Computed values

1. FrAgS (space group Cmcm, no. 63): mTASK hole mass (harmonic mean over directions) 1.372 m_e
2. RbMgBi (space group P4/nmm, no. 129): r²SCAN+rVV10 computed widest gap near the Fermi level 0.776 eV, computed gap between filled and empty levels 0.776 eV
3. Au<sub>4</sub>AgCu<sub>2</sub> (space group Pbam, no. 55), neutral Au vacancy (11-fold site), 28-atom simulation cell: LDA density of states within about 0.4 eV of the Fermi level 0.288 states/eV per atom
4. Be<sub>3</sub>HgS<sub>4</sub> (space group P-43m, no. 215): r²SCAN Poisson's ratio (Hill average) 0.295, longitudinal speed of sound in a polycrystal 5.681 km/s, transverse speed of sound in a polycrystal 3.066 km/s, elastic Debye temperature 396.0 K
5. (10-10)-oriented Ti<sub>2</sub>Cu<sub>3</sub>Al surface (space group P6<sub>3</sub>/mmc, no. 194), thickness t = 8.5 Å: PBEsol+DMFT computed band gap 0.0 eV
6. La<sub>5</sub>Ga<sub>4</sub>Al (space group P4/mmm, no. 123): r²SCAN+D4+SOC density of states within about 0.4 eV of the Fermi level 0.542 states/eV per atom
7. Al<sub>2</sub>SbBi (space group I-42d, no. 122): HSE06 volume 31 Å³ per atom
8. Rh5Ge7 (space group I4mm), Si substituting for Ge (site 1 of 3), 1 in 21: PET-OMat-S (machine-learned potential) substitution energy -0.2 eV
9. ordered CdS0.25Se0.25Te0.5 (space group I-42m, No. 121), Po_{S} defect, 1 of 4 replaced: r²SCAN computed widest gap near the Fermi level 0.822 eV, computed gap between filled and empty levels 0.822 eV
10. Th<sub>2</sub>Ge, slab model of the (101) surface, ~12 Å thick, outermost Ge replaced by Sn: GGA-PBEsol work function 3.4 eV
11. In<sub>7</sub>NP<sub>3</sub>As<sub>3</sub> (space group Imm2, no. 44), Ga-for-In substitution (site 7 of 7), substituted fraction x = 1/14: r²SCAN substitution energy -0.2 eV
12. In<sub>3</sub>AlGa<sub>3</sub>P<sub>2</sub>As<sub>5</sub> (space group Cm, no. 8): MACE-MPA-0 (machine-learned potential) shear modulus (Hill average) 28.16 GPa, Young's modulus (Hill average) 73.52 GPa, highest zone-centre vibration of the computed cell 402.1 cm⁻¹, energy of mixing from In3Al4P2As5 and In3Ga4P2As5 in the Cm structure -0.551 meV/atom, Poisson's ratio (Hill average) 0.306, Vickers hardness (empirical estimate) 4.252 GPa
13. (100)-oriented Ba<sub>2</sub>CrO<sub>3</sub>F surface (space group P4/nmm, no. 129), thickness t = 9.8 Å: HSE06 net magnetic moment 0.4 μB per atom
14. Ta<sub>2</sub>Nb<sub>5</sub>, slab model of the (0001) surface, t<sub>film</sub> ≈ 13 Å, surface ∥ parent {111}_cubic, outermost Ta → Ti: r²SCAN density of states within about 0.2 eV of the Fermi level 1.431 states/eV per atom
15. (110)-oriented Cs<sub>2</sub>MnCl<sub>6</sub> surface (space group Fm-3m, no. 225), thickness t = 10.7 Å: WC net magnetic moment 0.3 μB per atom
16. Y4Rh3Pd (space group P4/mmm): r²SCAN lattice constant a 4.835 Å, lattice constant c 6.943 Å
17. (11-20)-oriented HfPd<sub>4</sub>Al<sub>3</sub> surface (space group R-3m, no. 166), thickness t = 6.6 Å: GGA-PBEsol surface energy 1.4 J/m²
18. (110)-oriented Co<sub>2</sub>CuAl<sub>3</sub> surface (space group P4/mmm, no. 123), thickness t = 10.0 Å: GGA-PBEsol density of states within about 0.2 eV of the Fermi level 0.498 states/eV per atom, spin polarisation near the Fermi level -11.04 %, largest spin moment on one atom 0.605 μB
19. Sr<sub>2</sub>Rh<sub>3</sub>Sn (space group R-3m, no. 166), neutral Sn on the Rh site, 24-atom cell, chemical potentials of the pure elements: r²SCAN formation energy 0.1 eV
20. V5InC2 (space group Immm): r²SCAN density of states within about 0.4 eV of the Fermi level 0.586 states/eV per atom, shear modulus (Hill average) 104.2 GPa, Young's modulus (Hill average) 268.7 GPa, Poisson's ratio (Hill average) 0.290, longitudinal speed of sound in a polycrystal 7.196 km/s, transverse speed of sound in a polycrystal 3.915 km/s
21. (110)-oriented CaY<sub>2</sub>Se<sub>4</sub> surface (space group Imma, no. 74), thickness t = 8.7 Å: HSEsol+SOC electron affinity 3.3 eV
22. Rh<sub>4</sub>Pt<sub>5</sub>Zn (space group P4/mmm, no. 123): HSE06 (remark: doubtful: it includes the strain energy of another functional's geometry) formation energy -0.1 eV per atom
23. (100)-oriented SrAu<sub>2</sub>SiSe<sub>4</sub> surface (space group I222, no. 23), thickness t = 9.8 Å: HISS (remark: doubtful: it includes the strain energy of another functional's geometry) surface energy 0.4 J/m²
24. HfZr<sub>3</sub>Ta<sub>2</sub>W<sub>2</sub>Si<sub>4</sub> (space group Pm, no. 6): MACE-MPA-0 (machine-learned potential) shear modulus (Hill average) 107.1 GPa, Young's modulus (Hill average) 271.2 GPa, highest zone-centre vibration of the computed cell 373.1 cm⁻¹, energy of mixing from Hf2TaWSi2 and Zr2TaWSi2 in the Pmn21 structure 0.106 meV/atom, Poisson's ratio (Hill average) 0.266, longitudinal speed of sound in a polycrystal 5.688 km/s